Calculated properties

Cs₄RbCuO₂Te (P4/mmm) (on the lattice of Cs4RbCuO2Se) was studied in mBEEF, where its computed band gap equals 1.11 eV. Within HSE06, YFeO₃ (R3̄c) (remark: doubtful) is found to have a computed band gap of 2.02 eV. Measurements on YFeO3 (Pnma) find a band gap of 2.6 eV. NiGa (Cmcm) was studied in r2SCAN, where its computed band gap equals 0.00 eV. ordered SnS₁.₅Se₀.₅ (P1̄) (+1.6% biaxial strain in the (100) plane) was studied in PBE0, where its computed band gap equals 2.20 eV. Rb₂GeSeTe (P2₁/m) was studied in HSE06, where its computed band gap equals 1.24 eV. Within DD-r²SCANH, ε-Bi₂O₃ (Pccn) is found to have a computed band gap of 3.88 eV. Experimentally, Bi2O3 (phase not stated) has a band gap of 2.8 eV (n-type electrode). W₂SiP (P4mm) was studied in r²SCAN+rVV10, where its computed band gap equals 0.00 eV. Within HISS, Pb₃SnSe₂S₂ (C2/m) is found to have a computed band gap of 0.59 eV. Ca₂Pd₂In (Immm) was studied in SCAN+rVV10, where its computed band gap equals 0.00 eV. K2LiF3 (C2/c) was studied in HSEsol, where its computed band gap equals 7.66 eV. Within HSE06, GeSi₅C₅Sn (P3m1) (at 20 GPa) is found to have a computed band gap of 0.00 eV. BeZn₂Te₃ (P3m1) was studied in r²SCAN0, where its computed band gap equals 3.61 eV.